1. AlCr$_{4}$Mo (No. 216): PET-OMat-S (machine-learned potential) (remark: without LO-TO splitting) highest-frequency Γ mode without LO–TO splitting 402 cm^-1
2. Cd$_{7}$STe$_{6}$ (No. 119): PET-OMat-S (machine-learned potential) (remark: without LO-TO splitting) highest-frequency Γ mode without LO–TO splitting 218 cm^-1
3. Al$_{6}$CoCu$_{2}$Ir (No. 156): MACE-MPA-0 (machine-learned potential) (remark: without LO-TO splitting) highest-frequency Γ mode without LO–TO splitting 370 cm^-1
4. CInTiV (No. 186): SevenNet-0 (machine-learned potential) (remark: without LO-TO splitting) highest-frequency Γ mode without LO–TO splitting 470 cm^-1
5. Al$_{4}$Co$_{2}$Mn (No. 166): PET-OMat-S (machine-learned potential) (remark: without LO-TO splitting) highest-frequency Γ mode without LO–TO splitting 376 cm^-1
6. Sr3Tl (P4/mmm): PET-OMat-S (machine-learned potential) (remark: without LO-TO splitting) highest-frequency Γ mode without LO–TO splitting 95 cm^-1
7. Ti2Ni4ZnAl (P-3m1): DFT (PBEsol) (remark: without LO-TO splitting) highest-frequency Γ mode without LO–TO splitting 390 cm^-1
8. Ba6AlPbSb (P-6): PET-OMat-S (machine-learned potential) (remark: without LO-TO splitting) highest-frequency Γ mode without LO–TO splitting 166 cm^-1
9. MoN$_{6}$TaW$_{4}$ (No. 187): PET-MAD-S 1.6 (machine-learned potential) (remark: without LO-TO splitting) highest-frequency Γ mode without LO–TO splitting 508 cm^-1
10. Al$_{3}$Cu$_{2}$Rh (No. 123): BEEF-vdW (remark: without LO-TO splitting) highest-frequency Γ mode without LO–TO splitting 333 cm^-1
11. Ag$_{2}$BiIn$_{3}$ (No. 42): r2SCAN meta-GGA (remark: without LO-TO splitting) highest-frequency Γ mode without LO–TO splitting 149 cm^-1
12. BAl3Sb2As2 (Cmm2): PET-OMat-S (machine-learned potential) (remark: without LO-TO splitting) highest-frequency Γ mode without LO–TO splitting 508 cm^-1
13. CCrNbZr (No. 187): PET-OMat-S (machine-learned potential) (remark: without LO-TO splitting) highest-frequency Γ mode without LO–TO splitting 571 cm^-1
14. Hg4SeS (R-3m): MACE-MPA-0 (machine-learned potential) (remark: without LO-TO splitting) highest-frequency Γ mode without LO–TO splitting 100 cm^-1
15. C$_{3}$H$_{9}$ISn (No. 11), pressure: 3 GPa: PET-OMAD-S+D3(BJ) (machine-learned potential) (remark: without LO-TO splitting) highest-frequency Γ mode without LO–TO splitting 3115 cm^-1
16. Ni$_{5}$Zn (No. 189): MACE-MPA-0 (machine-learned potential) (remark: without LO-TO splitting) highest-frequency Γ mode without LO–TO splitting 270 cm^-1
17. In$_{2}$PdY$_{6}$ (No. 189): MACE-MPA-0 (machine-learned potential) (remark: without LO-TO splitting) highest-frequency Γ mode without LO–TO splitting 134 cm^-1
18. AuPd$_{3}$Ta$_{4}$ (No. 6): MACE-MPA-0 (machine-learned potential) (remark: without LO-TO splitting) highest-frequency Γ mode without LO–TO splitting 177 cm^-1
19. AlNaO$_{8}$W$_{2}$ (No. 164): DFT (PBEsol) (remark: without LO-TO splitting) highest-frequency Γ mode without LO–TO splitting 1026 cm^-1
20. LiLaTe2 (R-3m): r2SCAN meta-GGA (remark: without LO-TO splitting) highest-frequency Γ mode without LO–TO splitting 200 cm^-1
21. CdInLi$_{2}$ (No. 216): DFT (PBEsol) (remark: without LO-TO splitting) highest-frequency Γ mode without LO–TO splitting 320 cm^-1
22. As$_{2}$Au$_{4}$Ca (No. 166): PET-MAD-S 1.6 (machine-learned potential) (remark: without LO-TO splitting) highest-frequency Γ mode without LO–TO splitting 174 cm^-1
23. Co$_{7}$Mn (No. 225): MEAM (force field) (remark: without LO-TO splitting) highest-frequency Γ mode without LO–TO splitting 263 cm^-1
24. Ba$_{4}$SSe$_{3}$ (No. 166): DFT (PBEsol) (remark: without LO-TO splitting) highest-frequency Γ mode without LO–TO splitting 210 cm^-1